aqueous [Ga(NO3)2(H2O)4]⁺ ion, octahedral, singlet, ligand bound by 2 O; ligand, in any protonation state: nitrate by ωB97M-V/SMD//B3LYP-D4 with no outer waters → Wiberg bond order between gallium and the coordinating oxygen of the ligand 0.43, lowest Wiberg index between gallium and an aqua ligand 0.39, maximum gallium–water bond order (Wiberg) 0.41